Crystal & Space group & Functional & Average volume per atom [A^3/atom] \\
\hline
rhombohedral Al$_{4}$P$_{3}$As & R3m & SevenNet-l3i5 (machine-learned potential) & 21.4 \\